Simulation summary

In experiments on RbMnCl3 (P63/mmc), the density is 3.1 g/cm³ (hexagonal, hexagonal BaTiO3 type, immersion). We ran r2SCAN+U on 6H-RbMnCl3 and found that its density is 3.08 g/cm³ and its energy above competing phases is -7 meV/atom.
When BiSbS2Cl2 [Pmc21] is calculated with DFT-r2SCAN, the density is 4.77 g/cm³, the energy above competing phases is 31 meV/atom and the cohesive energy is 2.90 eV/atom.